Computed values

* 2H-MoS2, substitutional Li impurity at the Mo site, 1/8 substitution: rVV10 (remark: doubtful) total spin magnetic moment of the cell 0.312 μ_B, highest spin moment of any atom 0.062 μ_B
* double perovskite MgLa2GeO6, substitutional Fe impurity at the Mg site, 1/4 substitution: DFT-PBEsol total spin magnetic moment of the cell 4 μ_B, highest spin moment of any atom 3.384 μ_B
* ScIn2N3 (P3m1, No. 156), neutral missing In atom (site 2 of 2), supercell of 24 atoms: DFT (r2SCAN) total spin magnetic moment of the cell 3 μ_B, highest spin moment of any atom 0.528 μ_B
* ordered Sn0.125Si0.875C (Fmm2, No. 42), substitutional In impurity at the Si site (site 1 of 3), 1/14 substitution: TPSS (remark: doubtful) total spin magnetic moment of the cell 0.277 μ_B, highest spin moment of any atom 0.050 μ_B
* Hf3TiVN5 (R3m, No. 160), neutral vanadium-on-Ti antisite, supercell of 40 atoms: HSEsol (remark: doubtful: the cells may be in different spin or electronic states, so their differences needn't come from the stated change) total spin magnetic moment of the cell 8.165 μ_B, highest spin moment of any atom 1.814 μ_B
* CaBi2TiO6 (R3), Sn substituting for Bi (3-fold site), 1 in 6: DFT (r2SCAN) total spin magnetic moment of the cell 1 μ_B, highest spin moment of any atom 0.335 μ_B
* delafossite LaCuO2 (R-3m, No. 166), substitutional Fe impurity at the Cu site, 1/8 substitution: HSE12 total spin magnetic moment of the cell 3 μ_B, highest spin moment of any atom 3.080 μ_B
* Ti4Pt4GeSi3 (R3m, No. 160), neutral missing Ti atom (site 1 of 4), supercell of 36 atoms: DFT (r2SCAN) (remark: doubtful) total spin magnetic moment of the cell 2 μ_B
* scheelite-type BaWO4 (I41/a, No. 88), substitutional Cu impurity at the W site, Cu doping level: 12.5%: MS1 total spin magnetic moment of the cell 5 μ_B, highest spin moment of any atom 0.992 μ_B
* Cs3CoH6 (Fm-3m, No. 225), neutral missing Cs atom (6-fold site), supercell of 30 atoms: SCAN total spin magnetic moment of the cell 1 μ_B, highest spin moment of any atom 0.730 μ_B
* MgSe (P42/mnm, No. 136), substitutional Bi impurity at the Se site, 1/16 substitution: MS2 total spin magnetic moment of the cell 1 μ_B, highest spin moment of any atom 0.339 μ_B
* Ga4Al3P3Sb4 (R3m, No. 160), substitutional Si impurity at the P site (site 3 of 3), Si doping level: 16.7%: DFT-PBEsol (remark: doubtful) total spin magnetic moment of the cell 0.160 μ_B, highest spin moment of any atom 0.036 μ_B
* Li4HgP2 (R-3m, No. 166), substitutional Mn impurity at the Li site (6-fold site), 1/16 substitution: DFT-PBEsol total spin magnetic moment of the cell 3.982 μ_B, highest spin moment of any atom 3.565 μ_B
* CaHfSiO5 (C2/c), Lu substituting for Ca, 25% Lu: DFT-PBEsol (remark: doubtful) total spin magnetic moment of the cell 0.259 μ_B, highest spin moment of any atom 0.021 μ_B
* CsAgPbF6 (P312), Ga substituting for Pb, 25% Ga: DFT (LDA) total spin magnetic moment of the cell 1 μ_B, highest spin moment of any atom 0.259 μ_B
* perovskite BaSnO3, substitutional Na impurity at the Sn site, 1/8 substitution: DFT-PBEsol (remark: doubtful: the moment doesn't fit the electron count, so bands are partly filled on this k-mesh) total spin magnetic moment of the cell 2.726 μ_B, highest spin moment of any atom 0.226 μ_B